GLLB-SC predicts that WMoS$_{3}$Te (Pmn2$_{1}$, orthorhombic) has a conduction-band effective mass of 0.62 m_e.
revPBE+D3(BJ) gives Li$_{2}$Ag$_{2}$SO (Immm, orthorhombic) a conduction-band effective mass of 0.35 m_e.
PBE predicts that BaSrTi$_{2}$O$_{6}$ (I4mm, tetragonal) has a conduction-band effective mass of 0.63 m_e.
GLLB-SC predicts that an atomically thin sheet of 1T-HfS$_{2}$ (P$\bar{3}$m1, trigonal) (1 layer) has a conduction-band effective mass of 0.45 m_e.
PBEsol+D3 gives an atomically thin sheet of PbSiCS (R3m, rhombohedral) (2 layers) a conduction-band effective mass of 0.24 m_e.
r2SCAN+D3(BJ) gives a freestanding sheet of monoclinic ordered InTe0.25Se0.25S0.5 (Pm) (1 monolayer) a conduction-band effective mass of 0.23 m_e.
r2SCAN gives Ba$_{6}$SnSiO$_{10}$ (I$\bar{4}$2m, tetragonal) a conduction-band effective mass of 0.61 m_e.
LDA gives Hf3TiS8 (P2/m) (remark: doubtful) a conduction-band effective mass of 0.67 m_e.
LDA predicts that YScInN3 (I4mm) has a conduction-band effective mass of 0.27 m_e.
r2SCAN predicts that an atomically thin sheet of Tl$_{2}$O (R$\bar{3}$m, rhombohedral) (1 layer) has a conduction-band effective mass of 0.13 m_e.
PBE+D3(BJ) gives an atomically thin sheet of In$_{3}$Se$_{2}$S (Cm, monoclinic) (2 layers) a conduction-band effective mass of 0.17 m_e.
r2SCAN predicts that Al$_{2}$In$_{2}$BP$_{5}$ (Cm, monoclinic) has a conduction-band effective mass of 0.45 m_e.
r2SCAN+rVV10 gives an atomically thin sheet of BiSbSTe$_{2}$ (R3m, rhombohedral) (1 layer) a conduction-band effective mass of 0.11 m_e.
PBE predicts that CdHfAs2O8 (I-4m2) has a conduction-band effective mass of 0.37 m_e.
rVV10 predicts that an atomically thin sheet of ordered GeS$_{0.5}$Se$_{0.5}$ (Pmc2$_{1}$, orthorhombic) (4 layers) (remark: doubtful) has a conduction-band effective mass of 0.37 m_e.
r2SCAN gives HfZrGe$_{2}$O$_{8}$ (I$\bar{4}$, tetragonal) a conduction-band effective mass of 0.81 m_e.
TASK gives Y$_{2}$O$_{2}$Te (I4/mmm, tetragonal) (remark: doubtful) a conduction-band effective mass of 1.82 m_e.
r2SCAN predicts that MgZnGe$_{4}$O$_{10}$ (Amm2, orthorhombic) has a conduction-band effective mass of 0.30 m_e.
LDA gives an atomically thin sheet of BN (Fmm2, orthorhombic) (1 layer) a conduction-band effective mass of 0.93 m_e.
PBE predicts that SnPbZr6O8F12 (F-43m) has a conduction-band effective mass of 1.08 m_e.
LDA predicts that an atomically thin sheet of ordered InTe$_{0.5}$Se$_{0.5}$ (Cm, monoclinic) (1 layer) has a conduction-band effective mass of 0.16 m_e.
LAK predicts that an atomically thin sheet of orthorhombic SiP (Cmc2$_{1}$, orthorhombic) (2 layers) (remark: doubtful) has a conduction-band effective mass of 0.27 m_e.
r2SCAN+D3(BJ) predicts that a sheet of Ga2TeSe (P63mc) (2 layers) (remark: doubtful) has a conduction-band effective mass of 0.16 m_e.
PBE gives Pb4MoWO10 (Cm) a conduction-band effective mass of 1.23 m_e.
r2SCAN+D3(BJ)-ATM predicts that Mg2CdZn3O6 (C2) has a conduction-band effective mass of 0.25 m_e.
PBE+D3(BJ) predicts that an atomically thin sheet of 2H-GaS (4 layers) has a conduction-band effective mass of 0.50 m_e.
LAK predicts that an atomically thin sheet of B$_{2}$CSe (R3m, rhombohedral) (2 layers) has a conduction-band effective mass of 0.75 m_e.
rev-vdW-DF2 gives ZrSi$_{2}$N$_{4}$ (P2$_{1}$/m, monoclinic) (remark: doubtful) a conduction-band effective mass of 1.55 m_e.
PBE gives La$_{3}$ScO$_{6}$ (R3, rhombohedral) a conduction-band effective mass of 0.79 m_e.
PBEsol predicts that ZnSiO3 (C2/m) has a conduction-band effective mass of 0.33 m_e.
PBE gives kieserite-type MgH$_{2}$SeO$_{5}$ a conduction-band effective mass of 0.57 m_e.
PBE gives Sn$_{3}$GeSi$_{2}$N$_{8}$ (Pm, monoclinic) a conduction-band effective mass of 0.24 m_e.